r²SCAN+rVV10 gives the etch step (*Si)SiF3 + Cl(g) → *Si• + SiClF3(g) (Cl• breaking the last Si-Si back bond; once the site has reacted with 2 F2) on (111) surface of silicon with one F atop every top-layer Si atom (in-plane supercell area: 1.15 nm2) (remark: this method missed its lab check on barriers; an adsorbed atom starts beneath the surface; its electronic state is in doubt; semilocal DFT tends to lower or remove radicals' barriers) a reverse barrier from the adsorbed products of 3.18 eV and a largest cumulative energy rise from any state to a later one on the reaction and desorption pathway of 0.40 eV.
r²SCAN+rVV10 gives a shorted metal/ferroelectric/metal capacitor with P4mm BaTiO$_3$ (001) on SrO-ended SrRuO$_3$(001) (bottom) and under SrO-ended SrVO$_3$(001) (top) (17 cation planes thick, ending in TiO2, cubic perovskite SrRuO3 and cubic perovskite SrVO3 strained to fit the film, abrupt single-domain model, polarized away from the top interface, planes counted from the interface that the polarization points away from) (remark: not checked against measurements) a layer-resolved density of states at E$_F$ for cation layer 13 of 0.00030 per eV per cation, a layer-resolved density of states at E$_F$ for cation layer 14 of 3e-05 per eV per cation, a layer-resolved density of states at E$_F$ for cation layer 15 of 0.0043 per eV per cation, a layer-resolved density of states at E$_F$ for cation layer 16 of 0.0013 per eV per cation and a layer-resolved density of states at E$_F$ for cation layer 17 of 0.074 per eV per cation.
ωB97M-V/SMD//B3LYP-D4 with no outer waters predicts that the aqueous conversion of [Bi(C2H3N3)2(H2O)6]³⁺ (square antiprismatic, singlet, ligand bound by 2 ring N, protonated at ring N ×2) to [Bi(C2H3N3)2(H2O)7]³⁺ (capped square antiprismatic, singlet, ligand bound by 2 ring N, protonated at ring N ×2) (balanced by liquid water; ligand, in any protonation state: 1,2,4-triazole) (remark: not checked against measurements) has a standard Gibbs free energy change at 25 °C of 6.3 kJ/mol.
r²SCAN+rVV10 predicts that the band of the Si-Si stretch of SiH bonded to two Cl and Si (mixed with the symmetric Si-Cl stretch of Cl bonded to Si; motion of the slab's own bonds; one mode per cell) at the reacting site after the step SiH2Cl2(g) → SiHCl2* + H* (at the two atoms of one dimer (bare Si and bare Si)) on clean 2×1-reconstructed Si$_{0.75}$Ge$_{0.25}$(001) surface (slab model with a cell area of 2.4 nm²) (remark: the product may have lower forms) has a harmonic frequency of 448 cm⁻¹.
HISS gives a V_As–F complex near the interface of Al$_2$O$_3$ with Ga-terminated GaAs(001) (1.7 Å deep in GaAs, from interface 1 at its cation-terminated top (001) face bordering Al$_2$O$_3$) (remark: one site in one model; a metastable level in HSE06; the same calculation in HSE06 missed its lab check) a (+2/+1) charge transition level above the VBM of GaAs of 0.92 eV.
r²SCAN ΔSCF on r²SCAN+rVV10 geometries predicts that a surface Ta atom (bonded to 5 N, and to F of the adsorbate; 0.5 Å below the adsorbate-free surface's top heavy atom; one of 4 alike) beside reacted SF4 (split into S (on Ta) and 4 × F (on Ta)) on structurally distorted (100)-oriented cubic TaN with a bare surface (areal coverage of 0.65 per square nanometer) (remark: its lab check passed, but had no case like this; the thin slab distorts; the surface is metastable, as it has a lower form; the slab is probably too thin, so it may be 0.4 eV off; other products may be lower) has a tantalum 4f7/2 core-electron binding energy shift (ΔCEBE) from the same level in the substrate of 0.41 eV, an initial-state part of BE(Ta 4f7/2) − BE(substrate Ta 4f7/2) of 0.30 eV and a relaxation contribution to the Ta 4f7/2 chemical shift with respect to the substrate peak of 0.11 eV.
r²SCAN+rVV10 on rev-vdW-DF2 geometries predicts that an ordered monolayer of the carboxylic acid C13H26O2 (R-COOH → RCOO* + ½ H2, R = dodecyl) on unmodified ZrN (100) surface (1-molecule cell, 4.77 molecules/nm²) (remark: not checked against measurements) has a reaction energy per molecule relative to the uncoated surface and gas-phase molecules (negative = favorable) of -4.08 eV and a work function of the unfunctionalized surface of 2.28 eV.
rev-vdW-DF2 predicts that the reaction H2O* + O* → 2 OH* on Si-terminated Mo3Si(110) precovered with 11.8 O per nm² (periodic surface cell of 1.35 square nanometres) (remark: the layer has a lower arrangement that the search missed; the surface itself rearranges; the layer rearranges into a higher form than its reference, and a lower one may exist) has a length of the breaking O-H bond in the transition state of 1.19 angstrom, a forming H-O bond distance at the TS of 1.24 angstrom, a magnitude of the TS imaginary frequency with the slab atoms held fixed of 355 cm⁻¹ and a q$_{Bader}$(ads) at the TS of -1.47 e.
DFT (PBEsol) predicts that Si diffusion along the fcc-Ir (001) Σ5 twist grain boundary (remark: the same calculation in r2SCAN missed its lab check) has a substitutional silicon energy relative to the most stable silicon state there of 0.00 eV, an energy of the Si_Ir–V_Ir pair relative to the most stable Si state there of 1.15 eV and a Si interstitial(cy) energy relative to the Si ground-state configuration there of 1.00 eV.
r²SCAN+rVV10 predicts that a ferroelectric o-phase (Pca21) Hf$_{0.5}$Zr$_{0.5}$O$_2$ (001) layer between two grounded O-terminated IrO$_2$ (100) contacts (8 cation planes thick, ordered alloy, rutile IrO2 strained to fit the film, abrupt single-domain model, polarization counted from cubic fluorite, with 1/2 O added and 1/2 H added for each outermost cation at its top interface, polarized toward the top interface, at the interface that the polarization points toward) (remark: not checked against measurements; the film reconstructed here) has an areal density of O-H bonds of 3.8 per nm², a shortest length of O-H bonds of 0.98 Å and a mean length of O-H bonds of 0.99 Å.
DFT (r2SCAN) gives a Janus monolayer of SnS-type Pb$_2$SSe with the PbS half above and the PbSe half below (with the polar displacement turned along the zigzag axis, on the polar form's lattice) (remark: not checked against measurements) a total energy with respect to the polar structure of 4.04 meV per 4-atom cell.
r²SCAN+rVV10 on rescaled r²SCAN geometries predicts that C bound to the Ni vacancy in orthorhombic nickel monosilicide (NiSi) [Pnma] (C neighbouring 4 Si and 1 Ni, vacancy creation included, C from CH$_4$ precursor giving off H$_2$, Ni removed to its elemental phase) (remark: not checked against measurements) has an E$_{sol}$ (no ZPE) of 4.61 eV and an energy of dissolution (r2SCAN ZPVE included) of 4.06 eV.